Calculated properties

gaseous SnF4(NMe3), name: tetrafluoro(trimethylamine)tin by ωB97X-D3(BJ) => largest F–Sn–N bond angle 180 deg